DFT results

* the reaction SiH3N(CH3)2* → SiH2N(CH3)2* + H* on Si-terminated NbSi2(10-12) precovered with 5.2 I per nm², 1.53 nm² cell: rev-vdW-DF2 (remark: this method missed its lab check on clean surfaces' barriers; the surface itself rearranges; the layer rearranges into a higher form than its reference, and a lower one may exist; any barrier to entering the layer is left out; no saddle, as the path falls straight to the products) highest energy on the proposed pathway, relative to the vapor-phase reactant -0.53 eV
* H$_{2}$ dissociation (H$_{2}$* → 2 H*) on Mo(110) with 4.5 preadsorbed N(CH$_{3}$)$_{2}$ per nm², lateral cell area: 1.12 nm²: rev-vdW-DF2 (remark: this method missed its lab check on clean surfaces' barriers; the layer rearranges into a higher form than its reference, and a lower one may exist; any barrier to entering the layer is left out; no saddle, as the path falls straight to the products) highest energy on the proposed pathway, relative to the vapor-phase reactant -0.02 eV
* the reaction SiCl3N(CH3)2* → SiCl2N(CH3)2* + Cl* on Mo/Si-terminated tetragonal MoSi2(110): RPBE//rev-vdW-DF2 (remark: no saddle was found on the path) highest energy on the proposed pathway, relative to the vapor-phase reactant 0.16 eV
* the reaction Sc(MeCp)3* → Sc(MeCp)2* + (MeCp)* on Al/Sc-terminated Al3Sc(111) precovered with 6.9 H per nm², 2.03 nm² cell: rev-vdW-DF2 (remark: this method missed its lab check on clean surfaces' barriers; the barrier may be too high, as the path starts above the reactants' lowest state; the surface itself rearranges; the search may have missed a lower arrangement of the layer; any barrier to entering the layer is left out; no saddle was found on the path) highest energy on the proposed pathway, relative to the vapor-phase reactant -0.69 eV